r²SCAN run on a-InGaZnO4 cooled at a rate of 270 × 10¹² K/s, Zn atom (neighbours O at 1.92, 1.94 and 2.03 Å; H at 1.59 Å; nearest metal Zn at 2.82 Å; 1.59 Å from the defect) at interstitial H (charge -1; as H on metal; nearest metals Zn at 1.6 Å, In at 1.8 Å, Zn at 3.0 Å, Ga at 3.2 Å and In at 3.3 Å) (remark: such values missed their lab check; a learned potential made the glass; usually not the lowest form at this charge; includes a lasting rearrangement of the glass) finished: ⁶⁷Zn C_Q = 15.5 MHz, η (EFG) = 0.78